Computed values

Calculations on an O atom (bonded to 1 In and 2 Zn; 3.50 Å from the defect) at an O vacancy (charge +2; the missing O was bonded to 2 In and 1 Zn; nearest metals Zn at 2.0 Å, In at 2.1 Å, In at 2.3 Å, Zn at 2.7 Å and Zn at 3.1 Å) in amorphous InGaZnO4 (a-InGaZnO4) with DFT (r2SCAN) (remark: not checked against measurements; a learned potential made the glass; without the cell's charged background, about 0.2 eV higher per unit of positive charge; with the core hole its sign may differ) yield an initial-state O 1s core-level shift (CLS) from the mean O binding energy in the defect-free film of -0.53 eV and an O 1s binding energy shift in the initial-state approximation, relative to the same atom without the defect of 0.03 eV.